Q: What does r2SCAN+rVV10 give for a short-circuited Mo(110)/ZrO<sub>2</sub>(001)/Mo(110) capacitor with a polar Pca2_1 film (8 cation planes thick, bcc Mo strained to fit the film, abrupt single-domain model, polarization counted from cubic fluorite, with 1 O removed for each outermost cation at its top interface, polarized away from the top interface, at the interface that the polarization points toward) (remark: not checked against measurements; the film reconstructed here)?
A: The number of contacts per unit area between film O and electrode Mo atoms is 12.5 per nm², the shortest distance from a film oxygen atom to an electrode molybdenum atom is 2.10 Å, the avg. contact length, film O to electrode Mo is 2.18 Å, the number of contacts per unit area between film Zr and electrode Mo atoms is 27.5 per nm², the shortest distance from a film zirconium atom to an electrode molybdenum atom is 2.79 Å and the avg. contact length, film Zr to electrode Mo is 3.21 Å.